First-principles data

Within DD-r²SCAN, interstitial H next to interstitial N in monoclinic HfO2 in P21/c (net spin 0 μB at charge 0 and 1 μB at charge -1) (remark: a lower electronic state was found; one charge is never the lowest (negative U); the host also self-traps holes; such values missed their lab check) is found to have a spectral width of the emission at T = 0 K (h⁺ capture, initial q = -1) of 0.62 eV.